crystal  symmetry  case  theory  remark  workfunction [eV]
Nb₂VAu  P4/mmm  (1 1 0) face, 11.4 Å thin film  HISS  -  4.36
BaAuSn  Imm2  (1 0 0) face, 9.9 Å thin film  r²SCAN  -  2.97
Cu2InSn  Pmmn  (001) surface, 14.3 Å film  HSE  -  3.83
Ti₃Pd₂  P4/mmm  (1 0 1) face, 8.4 Å thin film  r²SCAN  doubtful  4.01
Y₃Sc₇  C2/m  (1 0 0) face, 8.3 Å thin film  DFT-LDA  -  3.22
Ba₂LaAg₆  P6/mmm  (101̄0) face, 7.2 Å thin film  r²SCAN+SOC  -  2.85
Mg₅ZnGa₆  Immm  (0 0 1) face, 6.3 Å thin film  HISS  -  3.83
Pd₅Ni  R32  (101̄0) face, 8.1 Å thin film  r²SCAN  -  4.62
Zr2Ge  -  (101) film, about 10 Å thick  AM05  -  2.98
IrGe  Pnma  (110) surface, 7.5 Å film  r²SCAN  -  4.80
HfTiSiGe  P21/m  (010) surface, 3.7 Å film  GGA-PBEsol  -  4.19
YbCuAs2  P4/nmm  (100) surface, 3.9 Å film  r²SCAN  -  4.56